| crystal | symmetry | system | method | theoretical E$_g$ [eV] |
|---|---|---|---|---|
| HfWS$_2$Se$_2$ | P3m1 | - | r2SCAN+rVV10 | 0.00 |
| BSe | R-3m | at 2 GPa | HSE06+D3 | 2.47 |